Calculated properties

TaMo7Ge8Si8 in P4mm
functional: DFT (r2SCAN)
D_calc: 7.59 g cm⁻³
signed distance to the hull of all other phases (positive above): 19 meV per atom
cohesive energy: 5.13 eV per atom
electronic DOS g(E_F): 0.16 per eV per atom

orthorhombic ZnCuTi2Ge2 in Pmn2_1
functional: DFT (r2SCAN)
D_calc: 6.90 g cm⁻³
signed distance to the hull of all other phases (positive above): 72 meV per atom
cohesive energy: 4.16 eV per atom
electronic DOS g(E_F): 0.50 per eV per atom

tetragonal Al6Co3KSi2 in P4mm
functional: DFT (r2SCAN)
D_calc: 3.90 g cm⁻³
signed distance to the hull of all other phases (positive above): 134 meV per atom
cohesive energy: 4.07 eV per atom
electronic DOS g(E_F): 0.25 per eV per atom

cubic Hf2BO in Fd-3m
functional: DFT (r2SCAN)
D_calc: 12.31 g cm⁻³
cohesive energy: 7.15 eV per atom
electronic DOS g(E_F): 0.283 per eV per atom

cubic TaSrNaSiO6 in F-43m
functional: DFT (r2SCAN)
D_calc: 6.42 g cm⁻³
signed distance to the hull of all other phases (positive above): 97 meV per atom
cohesive energy: 6.24 eV per atom

monoclinic Mo3CuCsO10 in P2_1/m
functional: r²SCAN+U
D_calc: 4.85 g cm⁻³
signed distance to the hull of all other phases (positive above): 7 meV per atom

KGe3Si2 in C2/m
functional: DFT (r2SCAN)
D_calc: 3.97 g cm⁻³
signed distance to the hull of all other phases (positive above): 98 meV per atom
cohesive energy: 3.64 eV per atom
electronic DOS g(E_F): 0.17 per eV per atom

monoclinic Zr6In2C3Bi4 in C2/m
functional: DFT (r2SCAN)
D_calc: 8.30 g cm⁻³
signed distance to the hull of all other phases (positive above): 30 meV per atom
cohesive energy: 5.37 eV per atom
electronic DOS g(E_F): 0.35 per eV per atom

monoclinic Bi2Sr6Te3 in C2/m
functional: r²SCAN+rVV10
D_calc: 4.75 g cm⁻³
signed distance to the hull of all other phases (positive above): 130 meV per atom
cohesive energy: 3.71 eV per atom

trigonal MoTaC in P3m1, no spin
functional: DFT (r2SCAN)
D_calc: 12.18 g cm⁻³
cohesive energy: 7.48 eV per atom
electronic DOS g(E_F): 0.344 per eV per atom

tetragonal Mo2WO6 in I4/m
functional: r²SCAN+U
D_calc: 5.89 g cm⁻³
signed distance to the hull of all other phases (positive above): 104 meV per atom

Bi2Te in P-3m1
functional: r²SCAN+rVV10
D_calc: 8.63 g cm⁻³
signed distance to the hull of all other phases (positive above): 5 meV per atom
cohesive energy: 2.68 eV per atom
electronic DOS g(E_F): 0.04 per eV per atom

rhombohedral HfMgSe3 in R-3
functional: DFT (r2SCAN)
D_calc: 6.10 g cm⁻³
signed distance to the hull of all other phases (positive above): 60 meV per atom
cohesive energy: 4.59 eV per atom

tetragonal W4Ta in I4/mmm
functional: DFT (r2SCAN)
D_calc: 18.71 g cm⁻³
signed distance to the hull of all other phases (positive above): 0 meV per atom
cohesive energy: 8.05 eV per atom
electronic DOS g(E_F): 0.30 per eV per atom

rhombohedral SrBa2TeO6 in R-3
functional: DFT (r2SCAN)
D_calc: 6.12 g cm⁻³
signed distance to the hull of all other phases (positive above): -45 meV per atom
cohesive energy: 5.08 eV per atom

Ta2BSe2 in R-3m
functional: r²SCAN+rVV10
D_calc: 10.13 g cm⁻³
signed distance to the hull of all other phases (positive above): 139 meV per atom
cohesive energy: 6.46 eV per atom
electronic DOS g(E_F): 0.46 per eV per atom